DFT results

At the EAM (force field) level, the (10-10) surface plane of CoNi2Al3 in P-3m1 (14.0 Å slab) shows a surface energy of 2.58 J m⁻².